AM05 predicts that a neutral Al vacancy (site 7 of 7) in Mg3Al13 (Amm2) (32-atom cell) (remark: doubtful: the k-mesh, or the interpolation on it, may be too coarse) has a mean density of states in a window of roughly ±0.4 eV centred on EF of 0.367 states/eV per atom.
HSE predicts that a neutral C interstitial in Ca2ZnGa7 (P-4m2) (30-atom cell) has a mean density of states in a window of roughly ±0.4 eV centred on EF of 0.204 states/eV per atom.
HSEsol gives a cadmium dopant on a zirconium site in Zr3Zn3N (Fd-3m, cubic) (on 1 of 12 sublattice sites) a mean density of states in a window of roughly ±0.4 eV centred on EF of 0.448 states/eV per atom.
GGA-PBEsol gives a tantalum dopant on a titanium site in perovskite Ti3AlC (on 1 of 24 sublattice sites) a mean density of states in a window of roughly ±0.4 eV centred on EF of 0.677 states/eV per atom.